## Al4AsSb3 (P-4m2, #115)
DFT (LDA) results
hole mass (harmonic mean over directions): 0.168 m_e

## ScIn2AlN4 (Amm2, #38)
SCAN results
remark: doubtful
hole mass (harmonic mean over directions): 1.152 m_e

## CdSnSSe (R-3m, #166)
DFT-r2SCAN results
hole mass (harmonic mean over directions): 0.425 m_e

## AgCdScSe3 (Cm)
DFT (LDA) results
remark: doubtful
hole mass (harmonic mean over directions): 0.481 m_e

## In2Ga3AsP4 (R3m, #160)
DFT-PBEsol results
remark: doubtful: the gap is so narrow that the bands may be inverted
hole mass (harmonic mean over directions): 0.134 m_e

## HgAl4As4Se (R3m, #160)
DFT-PBEsol results
hole mass (harmonic mean over directions): 0.239 m_e

## TaS2IBr (P-1, #2)
rVV10 results
remark: doubtful
hole mass (harmonic mean over directions): 1.637 m_e

## Lu2ScInGaN5 (Imm2, #44)
DFT-r2SCAN results
remark: doubtful
hole mass (harmonic mean over directions): 0.456 m_e

## Ce2N2Te (P-3m1, #164)
DFT-r2SCAN results
hole mass (harmonic mean over directions): 0.936 m_e

## In4BP5 (I-4m2, #119)
DFT-r2SCAN results
hole mass (harmonic mean over directions): 0.175 m_e

## Ca5MgTe6 (P31m, #157)
DFT-r2SCAN results
hole mass (harmonic mean over directions): 0.375 m_e
highest zone-centre vibration of the computed cell: 207.7 cm⁻¹

## Cs2PbZn2Se3S (Cm, #8)
r²SCAN+rVV10 results
hole mass (harmonic mean over directions): 0.992 m_e

## YPb2NbO6 (C2/m, #12)
DFT-PBEsol results
hole mass (harmonic mean over directions): 0.761 m_e
shear modulus (Hill average): 50.86 GPa
Young's modulus (Hill average): 136.3 GPa
Poisson's ratio (Hill average): 0.340
longitudinal speed of sound in a polycrystal: 5.084 km/s

## Ba2Y2Ag2SeS5 (Cm, #8)
TM results
hole mass (harmonic mean over directions): 0.557 m_e

## kesterite CdAg2SnS4
r²SCAN+rVV10 results
hole mass (harmonic mean over directions): 0.375 m_e

## BeZn3SSe3 (P3m1, #156)
DFT-PBEsol results
hole mass (harmonic mean over directions): 0.344 m_e
shear modulus (Hill average): 33.39 GPa
Young's modulus (Hill average): 86.54 GPa
elastic constant C11: 115.3 GPa
elastic constant C12: 50.73 GPa